AuCu in Pmma, orthorhombic by LDA → density of states within about 0.2 eV of the Fermi level 0.279 states/eV per atom, mean Fermi velocity 10.43 10⁵ m/s
GaAl5N6 in P31m, trigonal by B3LYP → calculated smallest direct gap 5.737 eV
Ta3C2P in P63/mmc, hexagonal by N12 → density of states within about 0.4 eV of the Fermi level 0.351 states/eV per atom
ZrIrCoAl in F-43m by WC → density of states within about 0.2 eV of the Fermi level 0.349 states/eV per atom, mean Fermi velocity 3.884 10⁵ m/s, spin polarisation near the Fermi level 75.18 %, largest spin moment on one atom 0.967 μB
BSi2Sb in I-42d, tetragonal by r²SCAN → bulk modulus 98 GPa
Zr2NbIn in P4/mmm, tetragonal by PBEsol+DMFT → largest lasting moment of a d shell in the paramagnet 0.170 μB, largest instantaneous moment of a d shell 1.742 μB, mass enhancement of the quasiparticles 1.064
TaRhPdAg in Pmmm, orthorhombic by TPSS (remark: doubtful: it includes the strain energy of another functional's geometry) → formation energy -0.12 eV per atom
MgCd2Te3 in P3m1, trigonal by HSE06 → formation energy -0.73 eV per atom